Calculations on KHBr₂ [R3̄m] with vdW-DF-cx yield a frequency of the lowest Γ-point optical mode (negative values denote imaginary frequencies) of 55.22 cm^-1.
With DFT (PBEsol), we obtain for Zr₄NiCu [Cmmm] a frequency of the lowest Γ-point optical mode (negative values denote imaginary frequencies) of 61.80 cm^-1.